Simulation summary

[r2SCAN+rVV10] CsZn2NpCl8 (R-3): magnetic moment per atom = 0.33 Bohr magnetons per atom
[DFT-r2SCAN] Y5In2Ga2 (Cmce): lightness in the CIE L*a*b* color space = 75, a* (CIELAB colour) = 2, CIE b* = 6, C*ab = 7